amorphous In-Ga-Zn oxide (In:Ga:Zn = 1:3:2), hydroxyl's H at interstitial H (charge -1; with two electrons trapped on metals) by r2SCAN meta-GGA (remark: such values missed their lab check, which had only other elements; a learned potential made the glass; some sites may ionize in a larger cell; some sites include a lasting rearrangement of the glass; most sites are probably less stable than at charge +1) -> ²H C_Q magnitude (mean of 21 sites) 0.237 MHz, minimum magnitude of the ²H quadrupolar coupling constant C_Q over 21 sites 0.106 MHz, largest ²H NMR quadrupolar coupling magnitude C_Q in a set of 21 sites 0.302 MHz, ²H C_Q magnitude std. dev. (1σ, 21 sites) 0.052 MHz, absolute ²H quadrupole coupling constant C_Q, averaged over the 7 sites where the attached O is coordinated by 1 Ga and 1 Zn 0.266 MHz, size of the quadrupole coupling C_Q of ²H (mean over the 3 sites where its O is bonded to 1 In, 1 Ga and 1 Zn) 0.193 MHz
a-InGaZnO₄ (cooling rate 270 K/ps), H on metal at an O vacancy holding one H (charge +1) by HSE06 on r²SCAN geometries (remark: such values missed their lab check, which had only other elements; a learned potential made the glass; some sites include a lasting rearrangement of the glass) -> ²H C_Q magnitude (mean of 24 sites) 0.063 MHz, minimum magnitude of the ²H quadrupolar coupling constant C_Q over 24 sites 0.031 MHz, largest ²H NMR quadrupolar coupling magnitude C_Q in a set of 24 sites 0.090 MHz, ²H C_Q magnitude std. dev. (1σ, 24 sites) 0.015 MHz, size of the quadrupole coupling C_Q of ²H (mean over the 4 sites where it's bonded to 1 Ga) 0.077 MHz, size of the quadrupole coupling C_Q of ²H (mean over the 4 sites where it's bonded to 1 Ga and 1 Zn) 0.071 MHz
amorphous 2:1:3 indium-gallium-zinc oxide, hydroxyl's H at interstitial H (charge +1) by HSE06 on r²SCAN geometries (remark: such values missed their lab check, which had only other elements; a learned potential made the glass; some sites include a lasting rearrangement of the glass) -> ²H C_Q magnitude (mean of 8 sites) 0.216 MHz, minimum magnitude of the ²H quadrupolar coupling constant C_Q over 8 sites 0.146 MHz, largest ²H NMR quadrupolar coupling magnitude C_Q in a set of 8 sites 0.284 MHz, ²H C_Q magnitude std. dev. (1σ, 8 sites) 0.052 MHz
non-crystalline In-Zn oxide of metal composition In:Zn = 1:3, hydroxyl's H at interstitial H (charge -1; with two electrons trapped on metals) by r2SCAN meta-GGA (remark: such values missed their lab check, which had only other elements; a learned potential made the glass; most sites may ionize in a larger cell; some sites include a lasting rearrangement of the glass; most sites are probably less stable than at charge +1) -> ²H C_Q magnitude (mean of 16 sites) 0.218 MHz, minimum magnitude of the ²H quadrupolar coupling constant C_Q over 16 sites 0.093 MHz, largest ²H NMR quadrupolar coupling magnitude C_Q in a set of 16 sites 0.295 MHz, ²H C_Q magnitude std. dev. (1σ, 16 sites) 0.057 MHz, absolute ²H quadrupole coupling constant C_Q, averaged over the 8 sites where the attached O is coordinated by 1 In and 2 Zn 0.218 MHz, size of the quadrupole coupling C_Q of ²H (mean over the 3 sites where its O is bonded to 3 Zn) 0.210 MHz
amorphous 2:3:1 indium-gallium-zinc oxide, H on metal at an O vacancy holding one H (charge -1; with two electrons trapped on metals) by HSE06 on r²SCAN geometries (remark: such values missed their lab check, which had only other elements; a learned potential made the glass; most sites may ionize in a larger cell; some sites include a lasting rearrangement of the glass; most sites are probably less stable than at charge +1) -> ²H C_Q magnitude (mean of 6 sites) 0.090 MHz, minimum magnitude of the ²H quadrupolar coupling constant C_Q over 6 sites 0.073 MHz, largest ²H NMR quadrupolar coupling magnitude C_Q in a set of 6 sites 0.112 MHz, ²H C_Q magnitude std. dev. (1σ, 6 sites) 0.015 MHz
amorphous 3:1:2 indium-gallium-zinc oxide, H on metal at an O vacancy holding one H (charge +1) by r2SCAN meta-GGA (remark: such values missed their lab check, which had only other elements; a learned potential made the glass; some sites aren't minima in HSE06; some sites include a lasting rearrangement of the glass) -> ²H C_Q magnitude (mean of 19 sites) 0.051 MHz, minimum magnitude of the ²H quadrupolar coupling constant C_Q over 19 sites 0.032 MHz, largest ²H NMR quadrupolar coupling magnitude C_Q in a set of 19 sites 0.073 MHz, ²H C_Q magnitude std. dev. (1σ, 19 sites) 0.011 MHz, size of the quadrupole coupling C_Q of ²H (mean over the 4 sites where it's bonded to 2 In) 0.055 MHz, size of the quadrupole coupling C_Q of ²H (mean over the 3 sites where it's bonded to 3 In) 0.042 MHz
amorphous 2:1:2 indium-gallium-zinc oxide, H on metal at an O vacancy holding two H (charge +2) by r2SCAN meta-GGA (remark: such values missed their lab check, which had only other elements; a learned potential made the glass; some sites aren't minima in HSE06) -> ²H C_Q magnitude (mean of 4 sites) 0.051 MHz, minimum magnitude of the ²H quadrupolar coupling constant C_Q over 4 sites 0.029 MHz, largest ²H NMR quadrupolar coupling magnitude C_Q in a set of 4 sites 0.073 MHz, ²H C_Q magnitude std. dev. (1σ, 4 sites) 0.020 MHz
non-crystalline Ga-Zn oxide of metal composition Ga:Zn = 1:5, H on metal at an O vacancy holding two H (charge 0) by HSE06 on r²SCAN geometries (remark: such values missed their lab check, which had only other elements; a learned potential made the glass; some sites include a lasting rearrangement of the glass) -> ²H C_Q magnitude (mean of 4 sites) 0.077 MHz, minimum magnitude of the ²H quadrupolar coupling constant C_Q over 4 sites 0.060 MHz, largest ²H NMR quadrupolar coupling magnitude C_Q in a set of 4 sites 0.093 MHz, ²H C_Q magnitude std. dev. (1σ, 4 sites) 0.017 MHz